Ga2AlP3 in P3m1, neutral F in an interstitial position, 24-atom simulation cell by HSE06+D3(BJ) (remark: doubtful) -> net spin moment of the cell 0.000 μB, largest spin moment on one atom 0.000 μB